{"formula": "Nb2O5 in the amorphous state", "case": "reaction Nb-O + H2S → Nb-SH + H-O of one molecule with one Nb-O bond, at the TS for cleavage of one typical Nb–O bond (length 2.01 Å, Nb–O–Nb angle 141°, Nb center bound to 5 O, departing O to 2 Nb)", "xc": "r2SCAN+rVV10", "remark": "a learned potential made the glass; the attacked bond doesn't fully break", "QTAIM charge of the attacked Nb center [e]": 2.77, "leaving O Bader charge [e]": -1.16, "Bader charge on the S atom of the molecule [e]": -0.36, "q_Bader(transferred H) [e]": 0.45}